1. polar orthorhombic (Pca21) ZrO2 with Y on 18.8% of the cation sites and compensating vacancies on 4.69% of the O sites, stress-free, one quasi-random Zr26Y6O61 cell: r²SCAN+rVV10 (remark: not checked against measurements; the polar phase is strongly distorted; a more distorted form of the stress-free polar phase is lower) Hill average of the bulk modulus, K_H 195 GPa, shear modulus (Voigt–Reuss–Hill average) 81 GPa
2. atomic hydrogen bound to Ru(0001) in the presence of 2.5 preadsorbed Cp ligands per nm², supercell area of 1.59 nm²: optB88-vdW//rev-vdW-DF2 (remark: the same calculation in rev-vdW-DF2 missed its lab check on clean surfaces) E_f [reference species: H2(g)] -0.67 eV
3. (110) surface of silicon with every outermost atom terminated by a single hydrogen atom, etch step (*Si)(*SiH)2SiH + H2O(g) + H2O(g) → (*Si)(*SiH)2Si(OH) + H2(g) + H2O(g) (H2O replacing H, with a second H2O as the proton's relay), cell area 1.25 nm²: RPBE//r²SCAN+rVV10 (remark: r2SCAN+rVV10 missed its lab check on barriers) E_act (adsorbed reactants → TS) 1.77 eV, TS energy relative to isolated reactants 1.67 eV, reverse activation energy relative to the adsorbed products 2.08 eV
4. a free-standing (011) film of 8 cation layers cut from polar orthorhombic (Pca21) ZrO2, polar axis c, 1×2 cell, with 3 × (F⁻ added on the positive face and O replaced by F on the negative face) per 76 Å² cell: r²SCAN+rVV10 (remark: not checked against measurements; it may have no barrier to the lower form; only metastable) mean bond length of F bound to 1 cation (at the polarization's positive face) 1.92 Å, mean Bader charge of F bound to 1 cation (at the polarization's positive face) -0.71 e, average metal–fluorine bond distance for F bonded to 2 cations at the positively poled surface 2.19 Å, avg. Bader charge of F (CN = 2, +P surface) -0.79 e, average metal–oxygen bond distance for O bonded to 2 cations at the positively poled surface 2.01 Å, avg. Bader charge of O (CN = 2, +P surface) -1.27 e
5. fluorinated (10-10) facet of wurtzite-phase ZnO carrying 11.9 F per square nanometre, reaction Zn(CF3COO)2* → Zn vacancy + Zn(CF3COO)2(g) at a top Zn atom (originally bonded to 4 F and 1 O), 1.34 nm² supercell: HSE06-D3(BJ)//r²SCAN+rVV10 (remark: not checked against measurements; the surface is metastable, as it has a lower form) etch product desorption energy 3.18 eV
6. additional gold atom in the amorphous TiN matrix, relaxed from the largest voids, site-averaged: r²SCAN (remark: not checked against measurements; a learned potential made the glass; the glass settled further at some sites) solution energy relative to bulk Au 1.35 eV
7. NF3 adsorbed on 4H-SiC(0001), with one H on each top Si atom, coverage 1.02 per nm², intact: rev-vdW-DF2//r²SCAN+rVV10 (remark: not checked against measurements) adsorption energy, negative when adsorption is favourable -0.10 eV
8. nickel monoaluminide (space group Pm-3m, #221), freestanding 1.73-nm-thick (111)-oriented thin film, conduction along [10-1] at 300 K, 21 layers of atoms, each face ending in aluminum: RPBE on rescaled r²SCAN geometries (remark: not checked against measurements) ballistic Landauer conductance per unit width at μ − E_F = -0.2 eV 16.4 G₀/nm, ballistic Landauer conductance per unit width at μ − E_F = -0.1 eV 15.6 G₀/nm, ballistic Landauer conductance per unit width at μ − E_F = +0.1 eV 17.0 G₀/nm, ballistic Landauer conductance per unit width at μ − E_F = +0.2 eV 14.4 G₀/nm
9. a-HfO2 slab with 6.7 surface OH per nm², reaction O-H* + HfCpCl3 → O-HfCl3* + CpH (HfCpCl3 = trichloro(cyclopentadienyl)hafnium) at a full inhibitor layer of bis(dimethylamino)dimethylsilane (bound by SiMe2(NMe2)2 + H* → SiC4H12N* + C2H7N; 1.7 per nm²), less one molecule per cell,, surface cell area 1.19 nm²: ωB97M-V//r²SCAN+rVV10 (remark: not checked against measurements; includes a rearrangement of the surface; one patch of a glass that a learned potential made; other bonds change too) energy of the adsorbed products relative to the separated reactants -1.60 eV
10. diplatinum silicide(110) (space group I4/mmm, #139), outer planes as cut: Si/Pt2/Si/Pt2 at depths of 0.0/1.4/2.8/4.2 Å, axes: 4.0 × 4.0 × 6.0 Å: RPBE//rev-vdW-DF2 (remark: not checked against measurements) surface energy per unit area (at mid-range chemical potentials) 1.6 J/m^2
11. bcc-Mo(110)/O/fcc-Cu(111) heterostructure with oxygen at an areal density of 45.2 atoms/nm², bottom-up sequence, lattice matching 11:14 (surface cells), largest strain 1.7%, in-plane rotation of close-packed rows 4° per successive crystal: r²SCAN + Landauer transport (remark: this method missed its lab check on sharp joins of pure metals; an idealized interface; a lower structure may exist) spin-up specific resistance 199 fΩ m², specific resistance of the spin-down channel 29.5 fΩ m²
12. gaseous SiH3O⁺, singlet, rearranged, cation of: siloxy radical: ωB97X-D3(BJ) ZPE 0.824 eV, harmonic wavenumber of the lowest-frequency vibration 568 1/cm, highest harmonic frequency ω_max 3836 1/cm
13. electron-attachment-induced fragmentation of vapor-phase CH3CCl3 into CH3CCl2⁻ and neutral Cl, parent molecule: 1,1,1-trichloroethane: ωB97M-V//ωB97X-D3(BJ) (remark: not checked against measurements) minimum energy thermochemically required for the reaction at 0 K 1.89 eV
14. a 6-atom W cluster on α-cristobalite SiO2(101) with 4.9 Cl per nm²: r²SCAN+rVV10 (remark: this method missed its lab check; reactions weren't searched for, so a lower one may exist) ΔE (surface-bond-breaking vs lowest-energy intact configuration) -3.23 eV
15. gaseous IrH2F, name: fluorodihydridoiridium: ωB97M-V without VV10//ωB97X-D3(BJ) permanent electric dipole moment 2.80 D
16. β-Si3N4(0001) with 6.0 NH2 and 6.0 NH per nm², band of the wag of CH2 bonded to two C (one mode per cell) at the reacting site after the step N-H* + Si(nPr)Cl3 → N-Si(nPr)Cl2* + HCl, 1.5 nm² cell: rev-vdW-DF2 (remark: such values missed their lab check in r2SCAN+rVV10; the product may have lower forms) harmonic vibrational frequency 1326 1/cm
17. isolated neutral Ba–Lu atom pair, lowest-energy state found, separate α and β spatial orbitals: scalar-relativistic r²SCAN number of excess majority-spin electrons at a distance of 1.8 Å 3, number of excess majority-spin electrons at a distance of 2 Å 3, number of excess majority-spin electrons at a distance of 2.2 Å 3, number of excess majority-spin electrons at a distance of 2.4 Å 3, number of excess majority-spin electrons at a distance of 2.6 Å 3, number of excess majority-spin electrons at a distance of 2.8 Å 3
18. SrRu2Ge2 (space group I4/mmm, #139), r2SCAN-relaxed structure: HSE06 + Boltzmann transport with a constant mean free path (remark: the same calculation in r2SCAN missed its lab check; the mean Hall coefficient's sign depends on the scattering that is assumed) 1/(e·abs(mean R_H)) at 295 K 2.70 ×10²² cm⁻³, Hall mobility per nm of mean free path at 295 K 0.700 cm²/Vs
19. ordered Ge0.25Si0.75 (space group P-4m2, #115), O_i, ordered phase of the alloy: HSE (remark: a further charge may be stable; a lower state may be missing; this method missed its lab check) sole stable charge state 0.00 e
20. amorphous multicomponent oxide with In, Ga and Zn cations in a mole ratio of 2:1:1, O atom (neighbours In at 2.09 Å (which has 5 O), Ga at 2.11 Å (5 O), In at 2.28 Å (5 O), In at 2.31 Å (6 O); 2.58 Å from the defect) at an O vacancy (charge +1; the missing O was bonded to 3 In and 1 Ga; nearest metals In at 1.9 Å, In at 2.0 Å, Ga at 2.4 Å, In at 2.8 Å and Zn at 3.3 Å): LAK on r²SCAN geometries (remark: not checked against measurements; a learned potential made the glass; it may ionize in a larger cell; this form is never the stable one in HSE06) ¹⁷O isotropic hfcc -70.8 MHz, ¹⁷O hyperfine tensor eigenvalue closest to zero -61.8 MHz, oxygen-17 principal hyperfine parameter A of intermediate magnitude -62.3 MHz, principal ¹⁷O HFCC (largest in magnitude) -88.3 MHz
21. CHCHCHCCH* → CHCHCH* + CHC* on Si-terminated NiSi2(111): RPBE//rev-vdW-DF2 (remark: not checked against measurements) ΔE_r (each adsorbed species calculated separately) 0.63 eV
22. amorphous form of InGaZnO4, O atom (bonded to 1 In, 2 Ga and 1 Zn; 2.69 Å from the defect) at an O vacancy holding one H (charge -1; as H on metal; the missing O was bonded to 2 Ga and 1 Zn; nearest metals Ga at 1.9 Å, Zn at 2.1 Å, Ga at 2.7 Å, Ga at 3.1 Å and Zn at 3.4 Å): r²SCAN (remark: such values missed their lab check; a learned potential made the glass; it may ionize in a larger cell; metals trap two of the electrons, and in HSE06 such forms are almost never as stable as charge +1) ¹⁷O quadrupole coupling constant (C_Q) 3.15 MHz, asymmetry η_Q of the quadrupole coupling tensor 0.48
23. bare Mo(110), surface Mo atom (bonded to 10 Mo, and to N of the adsorbate; 0.1 Å above the adsorbate-free surface's top heavy atom; one of 2 alike) beside intact adsorbed 1,2,4-triazole, coverage 0.89 per nm²: RPBE ΔSCF on r²SCAN+rVV10 geometries (remark: its lab check passed, but had no case like this) Fermi-referenced Mo 3d5/2 XPS binding energy calibrated to a single measured peak 227.80 eV, ΔBE(Mo 3d5/2) vs. the substrate peak -0.09 eV
24. breithauptite (nickel antimonide), r2SCAN-relaxed structure: r²SCAN with spin–orbit coupling + Boltzmann transport with a constant mean free path (remark: not checked against measurements) transverse Lorentz-force magnetoresistance Δρ/ρ (mean over three axes, B × MFP = 100 T nm) 1.2 %, transverse Lorentz-force magnetoresistance Δρ/ρ (mean over three axes, B × MFP = 1000 T nm) 35 %, longitudinal Lorentz-force magnetoresistance Δρ/ρ_0 (three-axis mean, B × mean free path = 100 T nm) 0.37 %, longitudinal Lorentz-force magnetoresistance Δρ/ρ_0 (three-axis mean, B × mean free path = 1000 T nm) 8.1 %
25. the reaction SiH3Cl* → SiH2Cl* + H* on Si-terminated HfSi(210) (axes b < c < a): optB88-vdW//rev-vdW-DF2 (remark: not checked against measurements) ΔE_r (each adsorbed species calculated separately) 0.00 eV
26. YAl3N4 (space group Cm), W on Al's site, an ordered alloy, on the 2a site with 4 N neighbours at a mean 1.96 Å: DD-RSH-CAM nearest-neighbour W–N distance, charge state 0 1.83 Å, Δr(W) from the lattice site, q = 0 0.44 Å, nearest-neighbour W–N distance, charge state -1 1.99 Å, Δr(W) from the lattice site, q = -1 0.55 Å
27. gas-phase reaction In(CF3)3 → In(CF3)2 + CF3: r²SCAN-D4//PBE0-D3(BJ) (remark: not checked against measurements) BDE_298 211.2 kJ mol⁻¹
28. wurtzite-type CoO(0001) surface with a bridging OH coverage of 5.7 nm⁻² (model of the native oxide of Co), reaction HfCl4 → HfCl3* + Cl* at a full inhibitor layer of acetic acid (bound by AcOH + OH* → C2H3O2* + H2O; 5.7 per nm²), less one molecule per cell,, surface cell area 1.40 nm²: optB88-vdW//r²SCAN+rVV10 (remark: not checked against measurements; other bonds change too; this method nearly closes the oxide's gap) energy of the adsorbed products relative to the separated reactants -1.65 eV
29. Ca2In (space group Pnma, #62), at the r2SCAN equilibrium geometry, lattice constants ordered b < a < c: r²SCAN with spin–orbit coupling + Boltzmann transport with a constant mean free path (remark: the same calculation in r2SCAN missed its lab check) low-field ordinary Hall constant at 295 K for a field applied along the a direction (positive if hole-like) -1.46 ×10⁻¹⁰ m³/C, ordinary R_H (B ∥ b, B → 0, 295 K) -8.29 ×10⁻¹⁰ m³/C, low-field ordinary Hall coefficient R_H at 295 K for B ∥ c -0.543 ×10⁻¹⁰ m³/C, orientation-averaged normal Hall coefficient at 295 K (low field, negative for n-type conduction) -3.43 ×10⁻¹⁰ m³/C
30. SiH4 adsorbed on Si-terminated PtSi(011) (axes b < a < c): optB88-vdW//rev-vdW-DF2 (remark: the same calculation in rev-vdW-DF2 missed its lab check on binding energies) harmonic ΔG_ads at 200 °C, 10 Pa 0.65 eV, harmonic ΔG_ads at 300 °C, 10 Pa 0.83 eV, harmonic ΔG_ads at 400 °C, 10 Pa 1.01 eV
31. InAl7N8 (space group Cm), interstitial W, an ordered alloy: HSE (remark: a lower state may be missing; this method missed its lab check on levels) emission linewidth at 300 K for electron capture by the +3 charge state 0.56 eV
32. molybdenum disilicide (space group I4/mmm, #139), freestanding 0.68-nm-thick (110)-oriented thin film, 3 layers of atoms, upper face decorated with ordered hydrogen adatoms (5.6 nm⁻²), J ∥ [1-10], T = 300 K: RPBE on rescaled r²SCAN geometries (remark: not checked against measurements) ballistic Landauer conductance per unit width at μ − E_F = -0.2 eV 5.12 G₀/nm, ballistic Landauer conductance per unit width at μ − E_F = -0.1 eV 3.69 G₀/nm, ballistic Landauer conductance per unit width at μ − E_F = +0.1 eV 3.47 G₀/nm, ballistic Landauer conductance per unit width at μ − E_F = +0.2 eV 4.27 G₀/nm